Q: What does r²SCAN give for La2Co2SnC (Immm)?
A: The states at Fermi level with spin-orbit coupling is 0.84 per eV per atom.

Task: estimate the r²SCAN+rVV10 result for C9H13ClN2O2 (P-1).
Answer: bulk over shear modulus 3.03, longitudinal sound speed 3.47 km/s, transverse sound speed 1.66 km/s, mean sound speed 1.87 km/s, Debye temperature 265 K and minimum lattice thermal conductivity 0.85 W/(m K)